Computed values

ordered Hg0.5Cd1.5PI (P2_1, No. 4) by r²SCAN → D_calc 5.37 g/cc, formation energy ΔEcp relative to the most competing phases -6 meV per atom, cohesive energy per atom 2.00 eV/atom
Y3C5 (Cmmm) by r²SCAN → D_calc 5.02 g/cc, cohesive energy per atom 6.44 eV/atom, electronic density of states at the Fermi level N(EF) 0.341 per eV per atom
Ba2PtIrN2 (P4/mmm, No. 123) by r²SCAN → D_calc 8.83 g/cc, cohesive energy per atom 5.16 eV/atom, electronic density of states at the Fermi level N(EF) 0.294 per eV per atom
LiPd2H2 (Immm, No. 71) by r²SCAN → D_calc 7.67 g/cc, electronic density of states at the Fermi level N(EF) 0.21 per eV per atom